Computed values

formula  symmetry  system  theory  refractive index n at 2000 nm (below the direct band gap)  birefringence at 2000 nm (if below the direct band gap)
Ba4 Cl5 Sb1  Immm  gap: own, wavelength: 2000, thickness: 500  r²SCAN with independent particles and HSEsol's gap, at 2000 nm  2.03  0.068